First-principles data

Compound  Space group  Theory  Result
GeSi11  No. 8  PET-MAD-S 1.6 (machine-learned potential)  bulk modulus 86 GPa
ordered AlP0.5As0.5  No. 160  PET-MAD-S 1.6 (machine-learned potential)  volume 21.7 Å³ per atom